Simulation summary

| Compound | Space group | Method | Lowest optical phonon at the zone centre (negative if imaginary) [cm⁻¹] |
|---|---|---|---|
| rhombohedral HfTi₄C₅ | R-3m, No. 166 | PET-OMat-S (machine-learned potential) | 109.2 |